Computed values

Q: What does HSE give for antiperovskite Ca3SnO (Pm-3m)?
A: The calculated smallest valence-to-conduction band gap at the same k-point is 0.451 eV.

Q: What does r²SCAN give for TiNiZn5 (No. 123) (biaxially strained by +0.8% in the (001) plane)?
A: The out-of-plane strain normal to (001) is -1.229 %.

Task: estimate the GW (G₀W₀@PBE) result for Mg4S2SeTe (No. 156) (biaxially strained by +1% in the (0001) plane).
Answer: calculated smallest valence-to-conduction band gap at the same k-point 2.864 eV

Q: What does SOGGA11 give for NbNiCo2 (P4/mmm)?
A: The total magnetic moment per atom is 0.17 μB/atom.